NH3-aided breaking of the Si-Si bond by H2O under aqueous conditions in silicon modeled as the cluster Si(SiH3)2(OH)-SiH3, 3 extra explicit H2O, [etchant] = 1 M, direct route, no adduct by LC-ωPBE-D3(BJ)/SMD//B3LYP-D4 (remark: this method missed its lab check; the change with temperature is unreliable) -> log10 k (Eyring, per bond, k in s⁻¹, 80 °C, 1 M etchant) 1.0
orthorhombic RhSi (No. 62), random distribution of silicon vacancies, 12.0 defects per 100 lattice sites, i.e. 24% of the Si sublattice, static lattice, directionally averaged by PBEsol + Kubo-Greenwood (remark: the lattice partly rebuilt itself on relaxing; a cell changed shape, which a film might not allow; not fully relaxed) -> ρ_res 172 μΩ-cm, residual resistivity per unit defect concentration 14 μΩ cm per % of sites
Mg in place of Al paired with O in place of N at the 180° domain wall on (10-10) in wurtzite AlN, the zigzag inversion boundary IDB*, charge 0, defect at (0.333, 0.667, 0) and (-0.333, 0.333, 0) of the non-polar parent's cell, one defect per 185 Å² of wall, wall moving held flat by PBEsol on r²SCAN+rVV10 geometries (remark: not checked against measurements) -> maximum cumulative energy rise as the domain wall passes the defect, easier direction 5.808 eV, overall migration barrier of the domain wall past the defect in the harder direction 5.808 eV, domain-wall motion barrier without the defect, for the same wall area 5.594 eV
amorphous oxide with a metal composition of In:Ga:Zn = 3:1:1, O atom (bonded to 2 In and 2 Zn; 2.74 Å from the defect) at an O vacancy with one H 3.4 Å away (charge -1; as H on metal; the missing O was bonded to 2 In, 1 Ga and 1 Zn; the metals nearest to the vacant site are In at 1.9 Å, In at 1.9 Å, In at 2.5 Å, Zn at 2.5 Å and Ga at 3.3 Å) by r²SCAN (remark: not checked against measurements; a learned potential made the glass; metals trap two of the electrons, and in HSE06 such forms are almost never as stable as charge +1; without the cell's charged background, about 0.2 eV higher per unit of positive charge; with the core hole its sign may differ) -> initial-state O 1s binding energy relative to the average for oxygen in the defect-free film 0.18 eV, initial-state contribution to the O 1s binding energy shift, referenced to the same atom with no defect present 0.11 eV
orthorhombic NiSi (No. 62), Br diffusing interstitially, resting configuration: Br substituting for Si, displaced Si atom pushed off its site, minimum-diffusivity direction [001] by RPBE + harmonic transition-state theory on rescaled r²SCAN geometries and vibrations (remark: not checked against measurements; the small cell strains the interstitial, raising its energy; the small cell strains the saddle, raising its energy; one saddle of the network is mostly a move of host atoms, with an assumed prefactor; most of the impurity would be trapped at vacancies, so a measured diffusivity would be lower; reaching this path from the most stable site may cost more) -> log10 diffusivity (m²/s, T = 100 °C) -34.5, log10 diffusivity (m²/s, T = 400 °C) -22.2, log10 diffusivity (m²/s, T = 800 °C) -16.6, apparent activation energy of the diffusion coefficient at 400 °C 2.02 eV, log₁₀[D₀/(m² s⁻¹)] at 400 °C -7.0
amorphous Ga-Zn-O with Ga:Zn = 5:1, Ga atom (neighbours O at 1.87, 1.87, 1.91 and 1.97 Å; nearest metal Ga at 2.69 Å; 4.82 Å from the defect) at an O vacancy holding one H (charge 0; as H on metal; the missing O was bonded to 3 Ga; nearest metals Ga at 1.5 Å, Ga at 2.9 Å, Ga at 3.1 Å, Ga at 3.2 Å and Ga at 3.3 Å) by LAK on r²SCAN geometries (remark: a learned potential made the glass; this form is never the stable one in HSE06) -> l = 0 component of the spin population in the atom's PAW augmentation sphere 0.032 electrons, on-site p spin magnetisation within the PAW radius 0.041 electrons, d-projected spin population within the atomic PAW sphere 0.021 electrons
Be diffusion along the coincidence interface of Rh(111) with Ti-terminated TiN(111), matched at 16:13 surface cells, rotated by 13.9°, TiN strained by -0.4% and -0.4% by GGA-PBEsol (remark: the same calculation in r2SCAN missed its lab check; an idealized interface; metastable, as the host can rebuild around the defect) -> segregation energy from the Rh lattice interior, most stable bulk site as reference (negative = stable segregation) -0.09 eV
Si2CN4 (Aea2), Cd on Si's site, with the pure elements as reservoirs by rev-vdW-DF2 with HSE06 band edges (remark: not converged with the cell's size; not checked against measurements) -> energy of defect formation with the Fermi level at the gap centre 4.82 eV, ground-state defect charge for EF − EV = Eg/2 -2 e
β-Si3N4(0001) with surface densities of 6.0 nm⁻² for NH2 and 6.0 nm⁻² for NH, band of the symmetric N-H stretch of weakly hydrogen-bonded NH2 bonded to Hf and Si (2 modes per cell) at the reacting site after the step N-H* + N-HfCl3* → (N)2HfCl2* + HCl (earlier: HfCl4 binds at N-H and loses Cl as HCl), cell covering 1.5 square nanometres by rev-vdW-DF2 (remark: such values missed their lab check in r2SCAN+rVV10; the product may have lower forms) -> intensity-weighted centroid of the harmonic frequencies 3292 cm^-1
amorphous oxide with a metal composition of In:Ga:Zn = 2:1:3, O atom (bonded to 1 In, 1 Ga and 2 Zn; 2.46 Å from the defect) at an O vacancy with one H 2.6 Å away (charge -1; as H on metal; the missing O was bonded to 3 In and 1 Zn; the metals nearest to the vacant site are In at 1.8 Å, Zn at 2.3 Å, In at 2.3 Å, In at 2.6 Å and Zn at 2.8 Å) by LAK on r²SCAN geometries (remark: such values missed their lab check; a learned potential made the glass; it may ionize in a larger cell; metals trap two of the electrons, and in HSE06 such forms are almost never as stable as charge +1) -> C_Q(¹⁷O) 2.94 MHz
monoclinic HfO2 (No. 14), S–Cu defect pair (S_O–Cu_i), charge 0, spin 1/2, on the O site with 3 Hf at a mean 2.08 Å, about C1 symmetry, nucleus: O with 4 Hf at 2.10 to 2.26 Å and 1 Cu at 2.31 Å, 2.31 Å from the atom with the most spin by r²SCAN on HSE06 geometries (remark: this charge is never the stable one; in a test radical the isotropic part was over 25% off the all-electron value) -> isotropic hyperfine parameter a for ¹⁷O -61.3 MHz, anisotropic part b of the ¹⁷O hyperfine interaction (A∥ = a_iso + 2b) -10.7 MHz
zinc blende BN, Mg–vacancy defect pair (Mg_B–V_N), charge 0, atom: B with 3 N at 1.50 to 1.53 Å, 1.7 Å from the defect by HSE06 ΔSCF on r²SCAN geometries (remark: such values missed their lab check, which had only other elements) -> B 1s core-level shift (CLS) referenced to the ideal bulk crystal -0.35 eV
wurtzite-type ZnO with cadmium substituted on 8.33% of the cation sites, (0001) monodomain film, in-plane biaxial strain +1%, a single quasi-random Zn44Cd4O48 configuration by GGA-PBEsol (remark: the same calculation in r2SCAN+rVV10 missed its lab check; the gap is narrow, which makes responses unsure) -> effective d33 of a film clamped by its substrate, along the film normal 7.62 pm/V
gas-phase formation of Rh(OOH)Cl2 and HCl from RhCl3 and H2O2 by protonolysis by PW6B95-D3(BJ)//ωB97X-D3(BJ) (remark: the same calculation in ωB97M-V missed its lab check on transition metals' reaction enthalpies; a ground state's spin is unsure) -> enthalpy of reaction at 298 K -5.7 kJ/mol
the gas-phase ligand exchange WOF4 + BCl3 → WOClF3 + BCl2F by PW6B95-D3(BJ)//ωB97X-D3(BJ) (remark: not checked against measurements) -> enthalpy of the singlet transition state for step 2 of 2 relative to the separated reactants at 298 K 15.1 kJ/mol
gas-phase dissociative electron attachment e⁻ + AlMe2(dmae) → AlMe2 + dmae⁻, dmae: 2-dimethylaminoethoxo by CCSD(T)//ωB97X-D3(BJ) (remark: not checked against measurements) -> thermodynamic threshold energy at 0 K 4.20 eV
amorphous Si2N2O with NH2, OH and NH surface densities of 1.7, 3.4 and 3.4 nm⁻², respectively, etch step (*NH)(*O)Si(OH)2 + H2O(g) + H2O(g) → (*O)Si(OH)3 + *NH2 + H2O(g) (H2O breaking the Si-N back bond, with a second H2O as the proton's relay; once the site has reacted with 1 H2O), Si center with bond distances of 1.62, 1.63 and 1.66 Å to O and 1.71 Å to N before reaction, 1.71 Å bond cleaved, 1.18 nm² simulation cell by transition-state theory on HSE06-D3(BJ)//r²SCAN+rVV10 (remark: r2SCAN+rVV10 missed its lab check on barriers; a higher saddle may lie on the way; its edge-sharing tetrahedra may be unusually reactive; one patch of a glass that a learned potential made; one site of one small amorphous model; the products lie above the transition state; the surface is metastable, as it has a lower form) -> log10 of the forward rate constant (s⁻¹) at 25 °C, starting from the adsorbed reactant -24.3, log10 of the forward rate constant (s⁻¹) at 250 °C, starting from the adsorbed reactant -8.8, log10 of the forward rate constant (s⁻¹) at 600 °C, starting from the adsorbed reactant -0.5
perovskite cell of 8 BaTiO3 units with co-substitution of 2 Ba by Nd and 2 Ti by Al, single SQS realization, lattice and atoms fully relaxed at zero pressure, Cm, axes apc ≤ bpc ≤ cpc by r²SCAN+rVV10 (remark: not checked against measurements; includes local shifts around the defects) -> polar displacement parallel to a averaged over titanium sites 0.023 Å, average polar displacement of Ti along b 0.047 Å, mean Ti polar displacement along the c axis 0.047 Å
amorphous-phase GeS2, reaction Ge-S + HCl → Ge-Cl + H-S of one molecule with one Ge-S bond, one bond chosen as representative, 2.22 Å long, coordination 4 S at the attacked Ge and 2 Ge at the leaving S, angle at that S 106° by r²SCAN+rVV10 (remark: this method missed its lab check on reaction energies; a learned potential made the glass) -> reaction energy relative to the gas-phase molecule and the pristine glass (negative = exothermic) 0.14 eV
the reaction Al(hfac)I* → Al(hfac)* + I* on Al/Cu-terminated η2-CuAl(001) (axes b < c < a), hfac: hexafluoroacetylacetonate by harmonic transition-state theory on RPBE//rev-vdW-DF2 -> lg(k_fwd/s⁻¹) at 200 °C 6.3, lg(k_fwd/s⁻¹) at 300 °C 7.4, lg(k_fwd/s⁻¹) at 400 °C 8.2, log10 of the reverse rate constant in s⁻¹ at 300 °C, per site at unit coverages 10.2
CH2NH adsorbed on Al/Cu-terminated θ-CuAl2 (101) slab by rev-vdW-DF2 (remark: this method missed its lab check on binding energies) -> Gibbs adsorption energy within the harmonic approximation at 200 °C and 10 Pa -0.31 eV, Gibbs adsorption energy within the harmonic approximation at 300 °C and 10 Pa -0.04 eV, Gibbs adsorption energy within the harmonic approximation at 400 °C and 10 Pa 0.23 eV
CH3_ad on the mixed Al–Ir termination of IrAl(110) already covered by Ir adatoms at an areal density of 15.6 nm⁻², 1.02 nm² of surface per periodic cell by rev-vdW-DF2 (remark: this method missed its lab check on clean surfaces; an adsorbed state may be short-lived) -> surface binding energy of the adsorbate, Eb (negative if bound) -2.43 eV, change in adsorbate binding energy from the clean surface (positive = weakened, negative = strengthened) -0.38 eV
amorphous Zn2SiO4, reaction Zn-O + CH3OH → Zn-OCH3 + H-O of one molecule with one Zn-O bond, at one 2.11 Å bond picked as typical, with the attacked Zn bonded to 4 O, and the leaving O to 1 Si and 3 Zn at angles of 83°, 85° and 125° to the bond by r²SCAN+rVV10 (remark: a learned potential made the glass; other bonds change too; a higher saddle may lie on the way) -> ΔE_ZPE at the TS (vs. free gas + empty glass) 0.01 eV
bilayer of GaSe-type Ga2SSe (Se-Ga-Ga-S from the bottom) on SnS2 in AbC AccA stacking, stacking notation starts at the bottom, capitals mark anions, common in-plane lattice imposed on the layers by rev-vdW-DF2 (remark: not checked against measurements) -> Δφ (electrostatic potential in vacuum, above minus below) -110.8 mV, interlayer shear mode (SM) frequency for rigid layers 17.4 cm^-1, out-of-plane rigid-layer mode frequency 30.4 cm^-1